compound  symmetry  method  result
Pd3ZnIn2 intermetallic  P4/mmm, No. 123  r2SCAN  electrons per atom (filled shells, Pd 4d) 9.4; band centre from the Fermi level (filled shells, Pd 4d) -3.30 eV; electrons per atom (filled shells, Zn 3d) 10; band centre from the Fermi level (filled shells, Zn 3d) -7.44 eV; electrons per atom (filled shells, In 5s) 1.0; band centre from the Fermi level (filled shells, In 5s) -6.82 eV
CrHfF6  I4/mmm  r2SCAN+U  electrons per atom (filled shells, Cr 3d) 4.2; band centre from the valence band top (filled shells, Cr 3d) -1.81 eV; electrons per atom (filled shells, Hf 5d) 1.4; band centre from the valence band top (filled shells, Hf 5d) -7.42 eV; electrons per atom (filled shells, F 2p) 5.6; band centre from the valence band top (filled shells, F 2p) -6.51 eV